- Sc-Cu-In compound ScCuIn (No. 51): r²SCAN nearest-neighbour spacing d(Cu–Cu) 2.50 Å, shortest Cu–In bond length 2.66 Å, shortest Sc–Cu bond length 2.73 Å
- cesium manganese fluoride Cs3MnF6 (No. 139): r²SCAN+U shortest Mn–F bond length 1.87 Å, shortest Cs–F bond length 2.79 Å
- Zr-Pd-Pt compound ZrPd6Pt (No. 123): r²SCAN nearest-neighbour spacing d(Pd–Pd) 2.78 Å, shortest Pd–Pt bond length 2.78 Å, shortest Zr–Pd bond length 2.78 Å
- C12H11Cl3N3Ru (P-1): r²SCAN+rVV10 shortest C–H bond length 1.08 Å, shortest C–N bond length 1.15 Å, shortest Ru–N bond length 2.01 Å, shortest Ru–Cl bond length 2.32 Å